Sn₄GeTe₅ [C2/m, no. 12], neutral Sn-on-Te antisite defect (site 2 of 3), 30 atoms per supercell / rev-vdW-DF2 / calculated gap between the highest occupied and lowest unoccupied levels: 0.000 eV
MoBa₃O₆ [P2₁/c, no. 14], Cs incorporated on the Ba sublattice (6-fold site), site fraction 1/12 / vdW-DF / total spin magnetic moment of the cell: 1 μ_B / highest spin magnetic moment among all atomic sites: 0.345 μ_B
Ag2Cu3NiSn2 [Pmm2], neutral Cu-on-Sn antisite (site 1 of 2), 32-atom cell, from the pure elements / DFT (r2SCAN) / defect formation enthalpy ΔHf: 0.47 eV
NiCo₃Ti₂SiGe₃ [P1, no. 1] / DFT (PBEsol) / mean atomic volume: 13.3 Å3/atom
InCuAuY [F-43m, no. 216] / PET-MAD-S 1.6 (machine-learned potential) / bulk modulus: 80 GPa
(010) CuY₆Se₃S₂ surface [C2/m, no. 12], film thickness 5.9 Å / DFT (r2SCAN) / density of states within about 0.2 eV of the Fermi energy: 0.555 states/eV per atom
(100) GaIn₂Te₂Se surface [I4mm, no. 107], film thickness 8.4 Å / v2-sregTM / density of states within about 0.2 eV of the Fermi energy: 0.362 states/eV per atom
ZnCdMgO₃ [P-4m2, no. 115], neutral Zn vacancy, 48 atoms per supercell / DFT (r2SCAN) / mean outward relaxation of the nearest neighbours around the defect: 0.298 Å / maximum host-atom displacement Δr_max: 0.306 Å